Simulation summary

At the r2SCAN+rVV10 level, rhombohedral SrPbSn2O6 [R3, No. 146] (remark: doubtful: the cell and its end members may not have kept one structure) shows a ΔH_mix relative to PbSnO3 (R-3) and SrSnO3 (R-3) of 10.26 meV/atom.